LDA+SOC run on (1 0 0) orthorhombic PtTiSi2 surface (space group Pmn21), t_film = 8.0 Å finished: electronic density of states near the Fermi level (within about 0.2 eV) = 0.513 states/eV per atom
AM05 run on (0 0 1) MnP-type nickel monosilicide surface, t_film = 11.0 Å finished: electronic density of states near the Fermi level (within about 0.2 eV) = 0.378 states/eV per atom
DFT-PBEsol run on (1 0 0) monoclinic CrWSi4 surface (space group C2/m), t_film = 7.7 Å (remark: doubtful) finished: electronic density of states near the Fermi level (within about 0.2 eV) = 0.662 states/eV per atom
r²SCAN+rVV10 run on trigonal Al3NiPt (space group P3m1) finished: electronic density of states near the Fermi level (within about 0.2 eV) = 0.193 states/eV per atom
vdW-DF2 run on monoclinic ReMo2S3Se3 (space group Cm), 2D slab, 1-layer (remark: doubtful: the average over energy may be far from the value at the Fermi level itself, and can even change the other way) finished: electronic density of states near the Fermi level (within about 0.2 eV) = 0.525 states/eV per atom
revPBE run on (1 0 0) orthorhombic SnCu3 surface (space group Pmmn), t_film = 6.5 Å finished: electronic density of states near the Fermi level (within about 0.2 eV) = 0.376 states/eV per atom
DFT-PBE run on B2 FeCo (space group Pm-3m) finished: electronic density of states near the Fermi level (within about 0.2 eV) = 0.682 states/eV per atom, average Fermi velocity = 4.006 10⁵ m/s, near-EF spin polarization = -53.94 %, maximum site-projected spin moment = 2.802 μ_B [measured: ordered moment 3 μB (CuZn type, for Fe, ordered state)]
DFT-PBEsol run on Fe3Co (space group Pmma) finished: electronic density of states near the Fermi level (within about 0.2 eV) = 0.646 states/eV per atom, near-EF spin polarization = 7.67 %, maximum site-projected spin moment = 2.618 μ_B
DFT-PBEsol run on (0 0 1) FeSi-type manganese silicide surface, t_film = 9.0 Å finished: electronic density of states near the Fermi level (within about 0.2 eV) = 0.575 states/eV per atom, near-EF spin polarization = -36.29 %, maximum site-projected spin moment = 2.770 μ_B
DFT-PBE run on orthorhombic NbTiO4 (space group Cmmm) finished: electronic density of states near the Fermi level (within about 0.2 eV) = 0.559 states/eV per atom
PBE+D3(BJ) run on monoclinic SnTaSe4 (space group P2/m), 2D slab, 1-layer finished: electronic density of states near the Fermi level (within about 0.2 eV) = 0.421 states/eV per atom
PBE+D3(BJ) run on trigonal TiSSe (space group P3m1), 2D slab, 3 monolayers finished: electronic density of states near the Fermi level (within about 0.2 eV) = 0.233 states/eV per atom
DFT-PBE run on (10-10) C14 Mg2Sr surface (space group P63/mmc), t_film = 11.2 Å finished: electronic density of states near the Fermi level (within about 0.2 eV) = 0.905 states/eV per atom
DFT-PBE run on (1 1 0) rock-salt scandium monophosphide surface, t_film = 11.3 Å finished: electronic density of states near the Fermi level (within about 0.2 eV) = 0.235 states/eV per atom
DFT-PBE run on VNiSi (space group F-43m), (110) surface, 7.8 Å film (remark: doubtful) finished: electronic density of states near the Fermi level (within about 0.2 eV) = 0.614 states/eV per atom, maximum site-projected spin moment = 0.000 μ_B, near-EF spin polarization = -14.08 %
DFT-PBEsol run on (1 0 0) tetragonal InPd2Lu2 surface (space group P4/mbm), t_film = 11.4 Å finished: electronic density of states near the Fermi level (within about 0.2 eV) = 0.553 states/eV per atom
DFT (LDA) run on CuPt-ordered GaAs0.5Sb0.5 (space group R3m) (remark: doubtful) finished: electronic density of states near the Fermi level (within about 0.2 eV) = 0.032 states/eV per atom
DFT-PBE run on orthorhombic MoP2 (molybdenum diphosphide) (space group Cmc21), (0 1 0) face, t_film = 5.6 Å finished: electronic density of states near the Fermi level (within about 0.2 eV) = 0.573 states/eV per atom
DFT-PBEsol run on Al2NiCo, (110) thin film, ~8 Å thick, outermost Al replaced by Si (remark: doubtful) finished: electronic density of states near the Fermi level (within about 0.2 eV) = 0.625 states/eV per atom, maximum site-projected spin moment = 0.419 μ_B
DFT-PBE run on (1 1 0) CsCl-type AlIr surface, t_film = 19.0 Å finished: electronic density of states near the Fermi level (within about 0.2 eV) = 0.235 states/eV per atom
DFT-PBEsol run on Cd3Pd, (111) thin film, ~7 Å thick, outermost Cd replaced by Ag (remark: doubtful) finished: electronic density of states near the Fermi level (within about 0.2 eV) = 0.535 states/eV per atom
PBE+D3(BJ) run on HfSnSe2Te2 (space group Pm) finished: electronic density of states near the Fermi level (within about 0.2 eV) = 0.274 states/eV per atom
DFT-r2SCAN run on In (space group Im-3m), (111) surface, 8.8 Å film (remark: doubtful) finished: electronic density of states near the Fermi level (within about 0.2 eV) = 0.378 states/eV per atom
DFT-PBE run on sudburyite (palladium monoantimonide), (11-20) face, t_film = 8.1 Å finished: electronic density of states near the Fermi level (within about 0.2 eV) = 0.479 states/eV per atom
revPBE run on (10-10) trigonal Ni2Pd surface (space group P-3m1), t_film = 11.4 Å finished: electronic density of states near the Fermi level (within about 0.2 eV) = 1.612 states/eV per atom, near-EF spin polarization = -76.37 %, maximum site-projected spin moment = 0.876 μ_B
DFT-PBEsol run on (0 1 0) orthorhombic VTa4 surface (space group Fmmm), t_film = 6.9 Å finished: electronic density of states near the Fermi level (within about 0.2 eV) = 1.328 states/eV per atom
DFT-r2SCAN run on (0 0 1) monoclinic Ta3GeSi5 surface (space group C2), t_film = 6.6 Å finished: electronic density of states near the Fermi level (within about 0.2 eV) = 0.706 states/eV per atom
rVV10 run on hexagonal TaSe2 (tantalum(IV) selenide) (space group P63/mmc), 2D slab, 4 monolayers finished: electronic density of states near the Fermi level (within about 0.2 eV) = 0.815 states/eV per atom
DFT-PBEsol run on tetragonal WNi (space group P4/mmm) finished: electronic density of states near the Fermi level (within about 0.2 eV) = 0.919 states/eV per atom
DFT-PBEsol run on orthorhombic MoTa (space group Cmmm) finished: electronic density of states near the Fermi level (within about 0.2 eV) = 0.729 states/eV per atom, average Fermi velocity = 6.433 10⁵ m/s
WC run on (0 0 1) tetragonal AlAg surface (space group I41/amd), t_film = 12.5 Å (remark: doubtful) finished: electronic density of states near the Fermi level (within about 0.2 eV) = 0.454 states/eV per atom
DFT-PBE run on (0 0 1) rock-salt titanium(III) nitride surface, t_film = 4.2 Å finished: electronic density of states near the Fermi level (within about 0.2 eV) = 0.558 states/eV per atom